DFT results

compound  system  theory  remark  result
perovskite CaTiO3 with 2 Ba for Ca and 2 Hf for Ti in 8 formula units  one quasi-random cell, stress-free, space group Cc  DD-PBE0 on r2SCAN+rVV10 geometries  not checked against measurements  computed electronic band gap 4.36 eV
tin-doped HfO2, antipolar orthorhombic phase (Pbca), dopant concentration 6.25% of cation sites  coherent with the (001) plane of the polar phase at 0% biaxial strain, in its own most stable orientation, one SQS supercell (Hf30Sn2O64)  PBEsol  not checked against measurements  computed electronic band gap (counting any defect levels) 3.85 eV
layered hexagonal (held flat) Al0.75Sc0.25N with Ca on 8.33% of the cation sites and Hf on 8.33% of the cation sites  stress-free, one quasi-random Al28Sc12Hf4Ca4N48 cell  HSE06 on r2SCAN+rVV10 geometries  this method missed its lab check  computed electronic band gap (counting any defect levels) 2.55 eV
zinc blende AlN co-doped with 16.7% Be and 16.7% Ge on the cation sites  σ = 0, single SQS configuration, Al32Be8Ge8N48  r2SCAN  the same calculation in HSE06 missed its lab check  computed electronic band gap (counting any defect levels) 3.44 eV
perovskite compound KTaO3  (111) thin film, +2% in-plane biaxial strain, Cm symmetry  DD-PBE0 on r2SCAN+rVV10 geometries  not checked against measurements  computed electronic band gap 3.75 eV
superlattice of alternating (100) layers of anatase TiO2 and SnO2  3 and 1 cation planes in turn, stress-free, space group Pmma  DD-PBE0 on r2SCAN+rVV10 geometries  not checked against measurements  computed electronic band gap 3.80 eV
rocksalt-structured GaN with 4.17% of its cation sites taken by Mg and 4.17% by Ge  σ = 0, single SQS configuration, Ga44Mg2Ge2N48  r2SCAN  the same calculation in HSE06 missed its lab check  computed electronic band gap (counting any defect levels) 1.03 eV
polar orthorhombic HfO2 (space group Pca2_1) with 3.12% of the cations replaced by Ba and 6.25% by Nb  σ = 0, single SQS configuration, Hf29Nb2BaO64  r2SCAN  not checked against measurements  computed electronic band gap (counting any defect levels) 3.22 eV